First-principles data

We ran HSE on interstitial Pd in zircon-type ZrSiO4 and found that its nearest-neighbour Pd–Si distance, charge state -3 is 2.22 Å.